Simulation summary

Compound; System; Functional; Remark; Result
Zr at the Σ27 (115) symmetric tilt grain boundary (tilt axis [1-10]) in fcc Cu; most open Cu substitutional site, solute coverage 1/1.00 nm⁻²; DFT-r2SCAN; this method missed its lab check; segregation energy relative to a substitutional site in bulk Cu (negative = favorable segregation) -0.92 eV
As segregant at the coincidence interface between Cu(111) and β-Si3N4(0001); interfacial solute density of one atom per 0.50 nm², 9:1 surface cells in coincidence at 0°, Si3N4 side strained by -0.3% and -0.3%; DFT-r2SCAN; "not checked against measurements; an idealized interface, with no sites tried inside the Si3N4"; energy change on moving the solute from a substitutional site in bulk Cu to the most stable segregation site -0.56 eV